Simulation summary

With transition-state theory with Eckart tunneling on CCSD(T)//ωB97X-D3(BJ), we obtain for the gas-phase abstraction GeCl4 + GeH3 → GeCl3 + GeH3Cl (remark: this method's rates of abstraction were about tenfold off measurements; its basis overbinds saddles with such heavy atoms, so the barrier is probably too low) a common logarithm of the high-pressure limiting rate coefficient in cm³ molecule⁻¹ s⁻¹ at 100 °C of -17.9, a common logarithm of the high-pressure limiting rate coefficient in cm³ molecule⁻¹ s⁻¹ at 200 °C of -16.7, a common logarithm of the high-pressure limiting rate coefficient in cm³ molecule⁻¹ s⁻¹ at 300 °C of -16.0 and a common logarithm of the high-pressure limiting rate coefficient in cm³ molecule⁻¹ s⁻¹ at 400 °C of -15.4.
Calculations on the O<sub>i</sub>-Au<sub>Si</sub> associate in c-elemental silicon (net magnetization 1 μB (q = 0), 0 μB (q = -1)) with HISS + one-dimensional multiphonon theory with HSE06 coupling (remark: other routes probably dominate; such values missed their lab check badly, and real capture can be far faster) yield a direct nonradiative multiphonon electron capture cross section at T = 300 K, initial charge state 0 of 1e-20 cm².
With r2SCAN on HSE06 geometries, we obtain for the P<sub>Si</sub>-B<sub>Si</sub> associate in disilicon dinitride oxide (space group Cmc2<sub>1</sub>, no. 36) (charge +1, spin 1/2, about C1 symmetry, nucleus: O with 2 Si at 1.61 to 1.65 Å, 2.69 Å from the atom with the most spin) (remark: not fully relaxed; in a test radical the isotropic part was over 25% off the all-electron value) an isotropic hyperfine parameter a for ¹⁷O of -12.3 MHz and an A<sub>dip</sub>(¹⁷O) (A∥ = A<sub>iso</sub> + 2A_dip) of -4.88 MHz.
Calculations on a surface O atom (bonded to 5 La; 3.3 Å below the adsorbate-free surface's top heavy atom) beside the adsorbed product of the step O-H* + AlMe3 → O-AlMe2* + CH4 on hydroxylated hexagonal La2O3(0001), with 10.0 OH per nm² (coverage 0.83 per nm²) with HSE06 ΔSCF on r2SCAN+rVV10 geometries (remark: its lab check passed, but had no case like this; one of several forms of this termination; the surface is metastable, as it has a lower form; the substrate's O line converged slowly; the product may have lower forms; a little less sure, as it converged slowly) yield a ΔE<sub>B</sub>(O 1s) relative to the substrate line of -0.48 eV.
With PBEsol ΔSCF on HSE06 geometries, we obtain for a Si atom (bonded to 4 Si at 2.33 to 2.34 Å; 2.6 Å from the defect's centre; 8.9 Å into the Si from the other interface) at interstitial H (charge -1; 9.0 Å into the Si from the interface) in a stack of SiO<sub>2</sub>/Si(001) stack compressed biaxially by 1.5% (remark: atoms' shifts narrowly missed their lab check; one small model of the interface; the frozen core made Si's shifts 12% too large in test molecules) a ΔE<sub>B</sub>(Si 2p) referenced to the mean E<sub>B</sub> inside the Si without the defect of -0.48 eV, a silicon 2p chemical shift excluding final-state screening, referred to the average photoemission line inside the Si without the defect of -0.44 eV and a core-hole relaxation contribution to the Si 2p photoelectron binding-energy shift, with zero at the mean line inside the defect-free silicon of -0.04 eV.
Calculations on the gas-phase dissociative ionization e⁻ + InH(NMe2)2 → InH(NMe2)⁺ + NMe2 + 2 e⁻ with CCSD(T)//ωB97X-D3(BJ) (remark: not checked against measurements) yield a thermodynamic energy threshold E<sub>thr</sub> at 0 K of 9.07 eV.
With r²SCAN, we obtain for the 12 O atoms (those within 4 Å of the defect) at an O vacancy holding one H (charge -1; as H on metal; the missing O was bonded to 3 In; nearest metals In at 1.8 Å, In at 2.3 Å, In at 2.5 Å, Zn at 2.9 Å and Ga at 3.0 Å) in amorphous In-Ga-Zn oxide (In:Ga:Zn = 2:3:1) (remark: not checked against measurements; a learned potential made the glass; metals trap two of the electrons, and in HSE06 such forms are almost never as stable as charge +1; without the cell's charged background, about 0.2 eV higher per unit of positive charge) an average defect-induced change in the initial-state O 1s binding energy of the same atoms of 0.08 eV.
Calculations on an In atom (with a share of the trapped electrons; neighbours O at 2.11, 2.32, 2.35, 2.39 and 2.44 Å; nearest metal In at 2.86 Å; 2.84 Å from the defect) at interstitial H (charge -1; as a hydroxyl; nearest metals Ga at 2.5 Å, Ga at 2.5 Å, Ga at 2.5 Å, Ga at 2.6 Å and In at 2.8 Å) in a-InGaO (In:Ga = 1:2) with r²SCAN (remark: such values missed their lab check, which had only other elements; a learned potential made the glass; metals trap two of the electrons, and in HSE06 such forms are almost never as stable as charge +1; includes a lasting rearrangement of the glass) yield a nuclear quadrupole interaction constant C_Q(¹¹⁵In) of -343 MHz and a quadrupolar asymmetry of 0.39.
With LDA + Kubo-Greenwood on PBEsol geometries, we obtain for randomly placed Ti atoms on Al sites in IrAl (space group Pm-3m) (11.8 per 100 lattice sites, or 24% of the Al sites, atoms at rest, averaged over directions) (remark: spin-orbit coupling, which is left out, would probably raise it; a cell changed shape, which a film might not allow) a residual (zero-temperature) resistivity of 64.3 μΩ-cm and a ratio of residual resistivity ρ<sub>0</sub> to defect content of 5.5 μΩ cm per % of sites.
Calculations on the [FeI(H<sub>2</sub>O)<sub>5</sub>]⁺ cation in water (octahedral environment, total spin 2) with ωB97M-V/SMD//B3LYP-D4 with 12 explicit outer waters yield a total IAO charge of the explicit outer hydration shell of 0.36 e.
Calculations on the step SiH<sub>4</sub>* + F* → SiH<sub>3</sub>* + HF* on Ru(0001) with a preadsorbed F coverage of 11.8 nm⁻² (1.02 nm² surface supercell) with r2SCAN+rVV10//rev-vdW-DF2 (remark: the same calculation in rev-vdW-DF2 missed its lab check on clean surfaces' barriers; an adsorbed state may be short-lived; the barrier may be too high, as the path starts above the reactants' lowest state; only an estimate, as no saddle converged) yield a reverse barrier height, E<sub>b</sub>,rev, from products at infinite separation on the surface of 2.57 eV.
With ωB97M-V//ωB97X-D3(BJ), we obtain for gaseous Zr(OMe)4(PH3) (name: tetramethoxo(phosphine)zirconium) a negative of the cation's reorganisation energy from the neutral geometry (cation fragments into a loose complex) of -1.75 eV.
Calculations on the Ti<sub>Hf</sub>-P<sub>Si</sub> associate in zircon-type hafnium(IV) silicate (charge -2, spin 1/2, about C1 symmetry, nucleus: Ti with 7 O at 2.05 to 2.55 Å, part of the defect and with the most spin) with r2SCAN on HSE06 geometries (remark: transition-metal guests' couplings missed their lab check; the orbital term is left out, and may be large; in a test radical the isotropic part was over 25% off the all-electron value) yield a dipolar hyperfine constant T for ⁴⁷Ti (A∥ = a<sub>iso</sub> + 2T) of 17.2 MHz.
With r2SCAN+rVV10, we obtain for the reaction Si-O + HCl → Si-Cl + H-O of one molecule with one Si-O bond in SiOCN (amorphous, 11 at% H, model formula Si<sub>40</sub>O<sub>40</sub>N<sub>18</sub>C<sub>10</sub>H<sub>14</sub>) (before the reactant molecule is introduced, at a 1.6 Å bond chosen as representative, target Si bound to 4 O, leaving-group O shared by 2 Si with a bridging angle of 142°) (remark: the glass is a bond-switching model) a Bader charge on the attacked Si atom of 3.25 e and a Bader charge q(O) of the leaving atom of -1.63 e.
Calculations on an In dangling bond (backed by two P and one O) with added OH near the interface of Al2O3 on In-terminated InP(001) (site in InP, distance to interface 2 = 0.3 Å, lower (001) face terminated by cations, next to Al<sub>2</sub>O<sub>3</sub>) with HSE (remark: one site in one model; the passivant also bonds to other atoms) yield a spin-only total magnetic moment of the supercell, charge state 0 of 0.00 μB.
Calculations on an Ag<sub>C</sub> center in cubic diamond (carbon) (charge state -1, S = 1, approximately C_3v symmetry) with PBEsol on HSE06 geometries yield a total spin-up minus spin-down population of the Ag atoms of 0.40 electrons and a total spin-up minus spin-down population of the C atoms of 1.60 electrons.